Simulation summary

We ran r2SCAN meta-GGA on H on N's site at the threading edge (a-type) dislocation in AlN [P63mc] (Burgers vector 1/3⟨11-20⟩, line along [0001], glide plane (1-100), core structure: 4 ring, one defect per 10.0 Å of line) (remark: not checked against measurements) and found that its transition level above the bulk valence band (+2/0, at the core) is 2.24 eV, its transition level above the bulk valence band (0/-1, at the core) is 2.44 eV, its transition level above the bulk valence band (+2/0, in the bulk) is 2.60 eV, its transition level above the bulk valence band (0/-1, in the bulk) is 4.14 eV and its transition level above the bulk valence band (-1/-2, in the bulk) is 4.74 eV.
We ran r2SCAN meta-GGA on interstitial Be at the perfect 60° dislocation in Si [Fd-3m] (Burgers vector 1/2⟨110⟩, line along ⟨110⟩, glide plane (111), core structure: glide set, with a 5/7 ring and its core atoms paired along the line, one defect per 15.4 Å of line) (remark: not checked against measurements) and found that its transition level above the bulk valence band (+2/+1, in the bulk) is 0.14 eV and its transition level above the bulk valence band (+1/0, in the bulk) is 0.55 eV.
When S on Te's site at the Te core of the 30° Shockley partial in ZnTe [F-43m] (Burgers vector 1/6⟨112⟩, line along ⟨110⟩, glide plane (111), lowest core structure found, one defect per 17.3 Å of line) is calculated with r2SCAN meta-GGA (remark: not checked against measurements), the transition level above the bulk valence band (+2/0, at the core) is 0.48 eV.
We ran r2SCAN meta-GGA on Ge substituting for As at the Ga core of a 90° Shockley partial in GaAs [F-43m] (Burgers vector 1/6⟨112⟩, line along ⟨110⟩, glide plane (111), core structure: glide set, with the double-period reconstruction, one defect per 16.0 Å of line) (remark: not checked against measurements; includes the potential of a charged line, which depends on the cell) and found that its transition level above the bulk valence band (+1/-1, at the core) is 0.51 eV.
When Ni on Ga's site at the P core of the 30° Shockley partial in GaP [F-43m] (Burgers vector 1/6⟨112⟩, line along ⟨110⟩, glide plane (111), core structure: glide set, with its core atoms paired along the line, one defect per 15.4 Å of line) is calculated with HSE06 on r²SCAN geometries (remark: not checked against measurements; one charge is missing in this method; includes the potential of a charged line, which depends on the cell), the transition level above the bulk valence band (0/-2, at the core) is 0.54 eV.